DFT results

[r2SCAN+rVV10] CdSe(110) (F-43m) with a Cu6Sn5(001) (C2/c) overlayer (remark: this method failed a lab check: work of separation): ideal work of separation = 0.90 J m-2
[r2SCAN+rVV10] BaMg2As2(0001) (P-3m1) with a NbGa3(001) (I4/mmm) overlayer (remark: this method failed a lab check: work of separation): ideal work of separation = 1.23 J m-2
[r2SCAN with hybrid band edges] Hf0.5Sc0.5O1.07N0.46/GaN (remark: a learned potential made the glass): valence band discontinuity (barrier for holes from GaN into Hf0.5Sc0.5O1.07N0.46) = -0.235 eV
[r2SCAN+rVV10 with HSE06 band edges] SnS/ZrS2 heterobilayer (remark: unreliable, as it has next to no gap; this method failed a lab check: barrier for holes): valence band offset E_v(ZrS2) − E_v(SnS) = -1.469 eV
[r2SCAN with HSE06 band edges] TiPt8/SiGe(110) (remark: this method failed its lab check): Φ_Bn = 0.73 eV, Φ_Bp = 0.31 eV
[r2SCAN+rVV10 with HSE06 band edges] SrAg5(11-21) (P6/mmm)/AlInN2(010) (Pmc2_1) [wurtzite (10-10)] interface (remark: this method failed a lab check: a barrier's change between two metals on one substrate): Φ_Bn = 0.99 eV, Φ_Bp = 1.53 eV
[r2SCAN+rVV10 with HSE06 band edges] MoP(0001) (P-6m2)/Ge2As2Te5(0001) (P-3m1) interface (remark: this method failed a lab check: a barrier's change between two metals on one substrate): Φ_Bn = 0.10 eV, Φ_Bp = 0.35 eV
[r2SCAN+rVV10] MgPSe3(0001) (R-3) with a PrMg2(111) (Fd-3m) overlayer: minimum interfacial distance = 2.47 angstrom, interface dipole (ID) = -1.41 eV
[r2SCAN+rVV10] SrBi2O4(100) (C2/m) with a MoSi2(101) (I4/mmm) overlayer (remark: this method failed a lab check: work of separation): ideal work of separation = 0.61 J m-2
[r2SCAN+rVV10] Sr-terminated SrHfO3(101) (orthorhombic perovskite type) covered by Pb(111) (remark: this method failed a lab check: a work of adhesion's change between two substrates): ideal work of separation = 0.54 J m-2, W_adh (upper limit 2 × metal surface energy) = 0.54 J m-2, contact angle (CA) = 81 deg
[r2SCAN+rVV10] Ta2O5(111) (B-type pentoxide type) covered by Al(111): interfacial distance = 1.76 angstrom
[r2SCAN+rVV10] As2Te3(001) (C2/m) with a TiN(100) (Fm-3m) overlayer (remark: this method failed a lab check: work of separation): ideal work of separation = 0.92 J m-2